First-principles data

When a Zn atom (bonded to 4 O; 3.94 Å from the defect) at an O vacancy (charge +2; the missing O was bonded to 1 Ga and 2 Zn; nearest metals Zn at 2.3 Å, Zn at 3.0 Å, Ga at 3.4 Å, Zn at 3.5 Å and Ga at 3.6 Å) in amorphous InGaZnO₄ is calculated with HSE06 on r2SCAN geometries (remark: such values missed their lab check; a learned potential made the glass; includes a lasting rearrangement of the glass; the sign means little, as η is near 1), the quadrupole coupling C_Q of ⁶⁷Zn is -24.9 MHz.